rev-vdW-DF2 gives NH2 adsorbed on Mo(110) precovered with 2.7 CH2CHCH2 per nm² (1.12 nm² cell) a d(N_ads–Mo_surf), shortest of 2.17 Å and a N-H bond length of the adsorbed species of 1.02 Å. r2SCAN+rVV10 predicts that N* on clean β-Mo₂N(001) (at an adsorbate coverage of 0.69 per square nanometre) (remark: the surface is metastable, as it has a lower form) has a length of the shortest adsorbate-to-surface N-Mo bond of 2.11 Å.